DFT results

| formula | space group | system | experiment | functional | remark | enthalpy of formation [eV/atom] |
|---|---|---|---|---|---|---|
| rhombohedral Cu3K2RbP2 | #166 | - | - | PBEsol | - | -0.31 |
| cubic Mg$_{2}$C (magnesium methanide) | No. 225 | - | - | RPA@r²SCAN | doubtful: it includes the strain energy of another functional's geometry | 0.09 |
| tetragonal Mg$_{2}$Ca$_{6}$CN | No. 123 | 2:2 superlattice | - | HSE06 | - | -0.08 |
| HfIr | P4/mmm | - | HfIr (phase not stated): formation enthalpy = -196.1 kJ/mol, or -1.016 eV/atom (crystal structure not reported) | TPSS | - | -0.91 |
| triclinic Pt$_{6}$PdCoSi$_{2}$Ge$_{2}$ | No. 1 | 2:2 superlattice | - | r²SCAN | doubtful: it includes the strain energy of another functional's geometry | -0.45 |
| orthorhombic Pd$_{3}$Cu$_{2}$Sb (palladium copper antimonide) | No. 65 | - | - | r²SCAN+SOC | doubtful: it includes the strain energy of another functional's geometry | -0.24 |
| tetragonal Ta$_{4}$MoWFe$_{2}$ intermetallic | No. 123 | 1:1 superlattice | - | TM | doubtful: it includes the strain energy of another functional's geometry | -0.12 |
| monoclinic In$_{4}$SbAs$_{2}$P | No. 6 | 2:2 superlattice | - | WC | doubtful: it includes the strain energy of another functional's geometry | -0.14 |
| tetragonal MnFe$_{2}$Si (manganese iron silicide) | No. 123 | - | - | RPA@PBEsol | doubtful: it includes the strain energy of another functional's geometry | -0.19 |
| hexagonal SrAgAu$_{4}$ intermetallic | No. 187 | - | - | PET-MAD-S 1.6 (machine-learned potential) | - | -0.43 |
| orthorhombic YPtGe$_{2}$ (yttrium platinum germanide) | No. 63 | - | - | vdW-DF-cx | doubtful: it includes the strain energy of another functional's geometry | -0.85 |
| tetragonal Cu$_{6}$InSn intermetallic | No. 123 | 1:1 superlattice | - | HSE06 | - | -0.04 |